SrCu(TeO3)2 (C2/c) by r2SCAN meta-GGA → hole effective mass along the b axis 43 m0
K₃GaO₃ (C2/m) by r2SCAN meta-GGA → hole effective mass mh* at 13° to the [101] axis 8.2 m0, hole effective mass mh* at 19° to the [101̄] axis 23 m0
CuSeCl (Cmce) by r²SCAN+rVV10 → effective hole mass parallel to a 0.34 m0, effective mass of holes in the c direction 0.34 m0, hole effective mass along the b axis 4.8 m0
AgGa(SeO₄)₂ (C2/m) by r2SCAN meta-GGA → hole effective mass along the b axis 4.8 m0, hole effective mass mh* at 6° to the [101] axis 4.8 m0, effective mass of holes in the [101̄] direction 17 m0
BaLa₄Cr₄TiO₁₅ (Cmmm) by r²SCAN+U → effective mass of holes in the c direction 2.9 m0, effective hole mass parallel to a 7.4 m0
SrScPO (Pmc2₁) by r2SCAN meta-GGA → hole effective mass along the b axis 0.56 m0, effective hole mass parallel to a 0.78 m0, effective mass of holes in the c direction 0.82 m0
Cs₃(SeO₄)F (I4/mcm) by r2SCAN meta-GGA → m* of holes parallel to the (001) plane 5.4 m0
MgInCrO₄ (P4₁22) by r²SCAN+U → m* of holes parallel to the (001) plane 16 m0, effective mass of holes in the c direction 18 m0
Cs3AuSe2 (R-3c) by r²SCAN+rVV10 → m* of holes parallel to the (001) plane 2.4 m0, effective mass of holes in the c direction 2.6 m0
C₆H₁₄ClGdN₁₀O₇ (P1̄) by r²SCAN+rVV10 → valence-band hole effective mass at an angle of 14° to c 11 m0, effective hole mass parallel to a 23 m0
KCu₂VSe₄ (Ama2) by r2SCAN meta-GGA → effective hole mass parallel to a 0.87 m0, effective mass of holes in the c direction 1.1 m0, hole effective mass along the b axis 1.9 m0
CsGeTaS₅ (P1̄) by r²SCAN+rVV10 → hole effective mass mh* at 18° to the [011̄] axis 0.97 m0, hole band mass in a direction inclined at 19° to [100] 2.7 m0, hole effective mass mh* at 18° to the [011] axis 5.0 m0
La4Al6O15 (C2/c) by r2SCAN meta-GGA → hole effective mass mh* at 6° to the [101̄] axis 7.5 m0, hole effective mass mh* at 21° to the [101] axis 13 m0
ZnCoPdO₄ (Imma) by r²SCAN+U → hole effective mass along the b axis 4.4 m0, effective hole mass parallel to a 5.1 m0, effective mass of holes in the c direction 6.2 m0
Pr₃NbO₄Cl₆ (P6₃/m) by r2SCAN meta-GGA → m* of holes parallel to the (001) plane 4.5 m0, effective mass of holes in the c direction 3.8 m0
C₁₆H₂₀N₂O₆ (P1̄) by r²SCAN+rVV10 → hole mass 10° off the bc-plane normal 3.6 m0, effective mass of holes at 21° to the b-axis 16 m0
C₁₄H₁₅N₃O₅S₂ (P1) by r²SCAN+rVV10 → effective mass of holes at 6° to the b-axis 14 m0, hole mass 7° off the bc-plane normal 25 m0
CoGaAlO₄ (P4₁22) by r²SCAN+U → m* of holes parallel to the (001) plane 11 m0, effective mass of holes in the c direction 18 m0
C₁₀H₂₂N₄S₂ (P2₁/c) by r²SCAN+rVV10 → effective mass of holes in the c direction 2.8 m0, hole effective mass along the b axis 4.5 m0
(NO2)OsF6 (Cmmm) by r²SCAN+rVV10 → hole effective mass along the b axis 21 m0
Na₂CdGe₂Se₆ (Cc) by r²SCAN+rVV10 → valence-band hole effective mass at an angle of 2° to c 0.84 m0, hole effective mass along the b axis 1.2 m0, hole mass 2° off the bc-plane normal 3.0 m0
TmAc2ScS6 (P21/c) by r2SCAN meta-GGA → mh* (7° from c*) 0.33 m0, hole effective mass along the b axis 1.2 m0, hole band mass in a direction inclined at 7° to [100] 1.3 m0
SrAsS₃ (P2₁/c) by r²SCAN+rVV10 → mh* (10° from c*) 1.2 m0, hole band mass in a direction inclined at 10° to [100] 3.4 m0, hole effective mass along the b axis 5.9 m0
SrCaTi₂N₄ (P4mm) by r2SCAN meta-GGA → m* of holes parallel to the (001) plane 0.42 m0, effective mass of holes in the c direction 2.5 m0
CaAl2S4 (Pnma) by r2SCAN meta-GGA → hole effective mass along the b axis 0.44 m0, effective hole mass parallel to a 1.7 m0, effective mass of holes in the c direction 3.5 m0
KSrCuH4 (P21/m) by r2SCAN meta-GGA → hole effective mass along the b axis 2.3 m0, hole band mass in a direction inclined at 4° to [100] 23 m0
LiSrMnCl6 (C2) by r²SCAN+U+rVV10 → hole effective mass mh* at 11° to the [101̄] axis 1.8 m0, hole effective mass mh* at 15° to the [101] axis 13 m0, hole effective mass along the b axis 14 m0
KY₂MnO₅ (Immm) by r²SCAN+U → effective mass of holes in the c direction 1.4 m0, hole effective mass along the b axis 4.1 m0, effective hole mass parallel to a 10 m0
KLi3Pa2S6 (C2/m) by r2SCAN meta-GGA → hole effective mass along the b axis 5.8 m0
Zn₂O(SO₄) (C2/m) by r2SCAN meta-GGA → hole band mass in a direction inclined at 12° to [100] 1.0 m0, mh* (12° from c*) 5.7 m0, hole effective mass along the b axis 7.3 m0
ordered Hg₀.₂₅Cd₀.₇₅S (Pmn2₁) by r²SCAN+rVV10 → effective hole mass parallel to a 1.0 m0, hole effective mass along the b axis 1.0 m0, effective mass of holes in the c direction 1.4 m0
SrSiAs₂ (I4̄2d) by r²SCAN+rVV10 → m* of holes parallel to the (001) plane 0.51 m0, effective mass of holes in the c direction 0.19 m0